First-principles data

2H-AlN, zirconium–titanium defect pair (Zr_Al–Ti_Al), charge -1, spin 1/2, about Cs symmetry, nucleus: Al with 4 N at 1.84 to 1.90 Å, 3.27 Å from the atom with the most spin, mean of 2 alike | r2SCAN on HSE06 geometries (remark: the ground state is unsure; the isotropic part lacks core polarization) | ²⁷Al isotropic hyperfine coupling constant 16.9 MHz | ²⁷Al dipolar hyperfine coupling b (A∥ = a_iso + 2b) 1.05 MHz
θ-Al₂O₃, silicon–silicon defect pair (Si_Al–Si_Al), charge +1, spin 1/2, on the Al site with 4 O at a mean 1.77 Å and the Al site with 4 O at a mean 1.77 Å, about Cs symmetry, nucleus: Al with 6 O at 1.86 to 2.00 Å, 3.31 Å from the atom with the most spin | HSE06 (remark: this charge is never the stable one; the isotropic part lacks core polarization) | ²⁷Al isotropic hyperfine coupling constant 72.4 MHz | ²⁷Al dipolar hyperfine coupling b (A∥ = a_iso + 2b) 4.09 MHz